Computed values

compound & symmetry & system & method & result \\
\hline
W2Si & Fddd & Al substituting for Si, 1 in 12 & r2SCAN & ΔE_sub 0.79 eV \\
SrScHfPt2 & I-4m2 & - & mBEEF & electronic density of states near the Fermi level (within about 0.2 eV) 0.837 states/eV per atom \\